First-principles data

Task: estimate the r2SCAN meta-GGA result for Ti<sub>4</sub>Cd<sub>4</sub>B<sub>7</sub> in P-3m1.
Answer: average surface energy γ<sub>avg</sub> of the Wulff particle 0.64 J/m2, largest {hkl} Wulff area fraction 81 %, flatness of the Wulff construction 8.76, elongation of the equilibrium crystal shape 1 and degree of sphericity of the equilibrium crystal habit 0.48

Q: What does r2SCAN meta-GGA give for the (10-1) surface of BaPdPt2 in Cm?
A: The surface energy per unit area is 1.09 J/m2.

Measurements on SiC (4H, P63mc) find a density of 3.211 g/cm³. Measurements on SiC (phase not stated) find a cohesive energy of 283 kcal/mol (heat of vaporization).
Q: What does r2SCAN meta-GGA give for SiC (carborundum) in P6<sub>3</sub>?
A: The theoretical density is 3.11 g cm⁻³, the E<sub>compound</sub> − E<sub>competing</sub> phases is 87 meV per atom and the cohesive energy E<sub>c</sub> is 6.35 eV/atom.

Q: What does the study of a defect in DD-RSH-CAM (with r²SCAN+rVV10's lattice and size correction) give for a H<sub>i</sub> center in InP<sub>6</sub>N<sub>11</sub> in C2/m?
A: The depth of the hydrogen interstitial donor level below the conduction band edge, from DD-RSH-CAM is 0.39 eV, the defect acceptor level above the VBM (DD-RSH-CAM) is 3.43 eV, the distance of the deepest charge transition level from the closer band edge, calculated with DD-RSH-CAM is 0.39 eV and the DD-RSH-CAM formation energy of H_i⁺ at the VBM referenced to H<sub>2</sub> gas is -1.69 eV.

Task: estimate the r2SCAN meta-GGA result for a Zr<sub>7</sub>C<sub>6</sub>O<sub>2</sub>(0001) slab in P-3m1.
Answer: surface energy per unit area 0.03 J/m2

Experimentally, LiVO2 (R-3m) has a density of 4.4 g/cm³.
Q: What does r²SCAN+rVV10 give for LiVO<sub>2</sub> in Cm?
A: The theoretical density is 4.47 g cm⁻³, the E<sub>compound</sub> − E<sub>competing</sub> phases is 72 meV per atom and the cohesive energy E<sub>c</sub> is 5.61 eV/atom.

Q: What does r2SCAN meta-GGA give for Sc2Hf14Ga5C10Br in P63/mmc?
A: The volume per atom is 15.4 A^3/atom.

Q: What does r2SCAN meta-GGA give for ScCoSi in P4/nmm (elements: metals)?
A: The E<sub>form</sub> of the lowest-energy stoichiometric antisite pair is 2.78 eV.

Q: What does r²SCANh give for Ti<sub>2</sub>W<sub>3</sub>N<sub>5</sub> in Cm?
A: The calculated band-gap energy is 0.00 eV.

Task: estimate the r²SCAN+U result for Cs3Ce(PO4)2 in P-3m1.
Answer: calculated E<sub>g</sub>^dir 2.21 eV

Q: What does r²SCAN+U give for CuVO4 in C2/c?
A: The B<sub>0</sub> is 43 GPa.

Task: estimate the r2SCAN meta-GGA result for Ta<sub>3</sub>Co<sub>3</sub>GaSiAs in C222<sub>1</sub>.
Answer: B<sub>0</sub> 207 GPa

Q: What does the study of a defect (r²SCAN+rVV10, against HSE06's band edges) give for a H<sub>i</sub> center in CuHg<sub>2</sub>Be<sub>2</sub>GaTe<sub>6</sub> in P2<sub>1</sub>?
A: The ΔE<sub>f</sub> of the defect at midgap under optimal growth conditions for its formation is 1.43 eV.

Task: estimate the r²SCANh result for Nb<sub>8</sub>B<sub>8</sub>O<sub>31</sub>S in Cm.
Answer: formation energy per atom -2.69 eV/atom

Task: estimate the r²SCAN+U result for Na<sub>2</sub>MoO<sub>3</sub> in P-1.
Answer: B<sub>0</sub> 98 GPa

Task: estimate the a search for surface states (r²SCAN) result for BaSiO<sub>3</sub> (barium metasilicate) in P2<sub>1</sub>2<sub>1</sub>2<sub>1</sub>.
Answer: calculated band gap narrowing due to occupied surface states 0.34 eV